| crystal | symmetry | functional | remark | energy of mixing from Cu2ZnGeSe4 and Cu2CdGeSe4 in the Fmm2 structure [meV/atom] |
|---|---|---|---|---|
| Cu4ZnCdGe2Se8 | Amm2 | Hartree-Fock | doubtful: it includes the strain energy of another functional's geometry | 5.057 |